{"formula": "In2S3", "sg": "Imm2, #44", "case": "(100) slab, t_film = 11.8 Å", "xc": "HISS", "calculated bandgap energy [eV]": 3.31, "observed": "bulk In2S3 (I41/amd): band gap 2.1 eV"}
{"formula": "Ti2PtCuAl2", "sg": "P-6m2", "case": "(11-20) surface, 6.5 Å film", "xc": "r²SCAN", "calculated bandgap energy [eV]": 0.00}
{"formula": "SrCaRu2Ge2", "sg": "P4mm, #99", "case": "neutral ruthenium self-interstitial (Ru_i), calculated in a cell of 24 atoms", "xc": "N12", "DOS within ~0.4 eV of E_F [states/eV per atom]": 0.574}
{"formula": "CdHg4SSe4", "sg": "F222", "case": "Ga substituting for Hg (next to 4 Se), 1 in 12", "xc": "GGA-PBEsol", "calculated electronic gap between occupied and empty levels [eV]": 0.000}
{"formula": "Ag3ZnIn8", "sg": "Pm-3m, #221", "case": "(111) slab, t_film = 7.5 Å", "xc": "HSE", "work function φ [eV]": 3.95}
{"formula": "hexagonal Ti3Sn", "xc": "HSEsol", "DOS within ~0.4 eV of E_F [states/eV per atom]": 0.753}
{"formula": "CuAsTe3", "sg": "P21, #4", "case": "sulfur at the arsenic position (S_As), sublattice concentration 1/8", "xc": "r2SCAN+SOC", "remark": "doubtful: it includes the strain energy of another functional's geometry", "ΔE_sub [eV]": 0.22}
{"formula": "CaMg2V2O8", "sg": "R3m, #160", "xc": "r²SCAN", "remark": "doubtful: the cell and its end members may not have kept one structure", "Ca3V2O8–Mg3V2O8 mixing energy (R-3m endmembers as reference) [meV/atom]": 65.95}
{"formula": "MgPb2I6", "sg": "C2/m, #12", "case": "atomically thin sheet, 1L", "xc": "HISS+SOC", "calculated bandgap energy [eV]": 2.75}
{"formula": "KVSe2", "sg": "P63/mmc, #194", "case": "(11-20) slab, t_film = 8.7 Å", "xc": "r²SCAN", "remark": "doubtful: the cells may differ in a second way, such as a distortion that only some of them made, so their differences needn't come from the stated change", "γ_surf [J/m^2]": 0.46}
{"formula": "Ta2CoSi2", "sg": "C2/m, #12", "case": "platinum at the cobalt position (Pt_Co), sublattice concentration 1/6", "xc": "mBEEF", "DOS within ~0.4 eV of E_F [states/eV per atom]": 0.457}
{"formula": "SrPdSb", "sg": "P63/mmc, #194", "xc": "r²SCAN", "average volume per atom [A^3/atom]": 27.5}